Computed values

We ran GFN1-xTB (tight binding) on a neutral Ag vacancy defect in tetragonal CuAgBr2 in #115 (32-atom simulation cell) and found that its calculated maximum bandgap in the neighbourhood of the Fermi energy is 2.338 eV and its calculated energy separation between the highest filled and lowest empty states is 0.000 eV.
When orthorhombic TaTiZnSi in #69 is calculated with r2SCAN (remark: doubtful: it includes the strain energy of another functional's geometry), the heat of formation is -0.29 eV atom⁻¹.
When the (110) surface of FeNiZnSn in P4mm (6.4 Å film) is calculated with PBE, the electron work function is 4.42 eV.
We ran GFN1-xTB (tight binding) on monoclinic Al5Ga3P7Sb in #8 and found that its volume is 22.2 Å³/atom.
When rhombohedral Ta2VMoO6 in #146 is calculated with PBEsol, the total magnetic moment per atom is 0.26 Bohr magnetons per atom.
When neutral Cu in an interstitial position in orthorhombic tantalum pentoxide in #65 (42-atom simulation cell, +1.5% equibiaxial strain parallel to (001)) is calculated with PBE, the max. displacement of host atoms is 0.155 Å.
When orthorhombic HfTi2Ta2NbN6 in #25 is calculated with LDA (remark: doubtful: it includes the strain energy of another functional's geometry), the heat of formation is -1.74 eV atom⁻¹.
When the (010) surface of BeZn2S2Te in Imm2 (5.9 Å film) is calculated with HSE06@PBE, the calculated band-gap energy is 1.75 eV.
When trigonal InGaPSb (11-20) in #156 (film thickness 4.2 Å) is calculated with PBEsol, the ionization potential (IP) is 5.27 eV.
We ran r2SCAN on rhombohedral TaNb2N3 in #155 and found that its ρ_calc is 10.43 g/cc, its mean nearest-neighbour distance is 2.225 Å, its unit-cell parameter a is 5.107 Å, its c-axis lattice parameter is 8.642 Å, its average bond length from Ta to its 6 closest atoms is 2.224 Å and its average bond length from Nb to its 6 closest atoms is 2.233 Å.
We ran PBE on the (001) surface of InAs in Pa-3 (3.8 Å film) and found that its electron affinity χ is 3.61 eV. In experiments on InAs (phase not stated), the electron affinity is 4.9 eV (vacuum-cleaved surface).
We ran PBE on monoclinic CsYAg8 (010) in #12 (film thickness 7.1 Å) and found that its mean nearest-neighbour distance is 2.921 Å, its z_max − z_min of the slab's atomic positions is 5.572 Å and its minimum nearest-neighbour distance is 2.755 Å.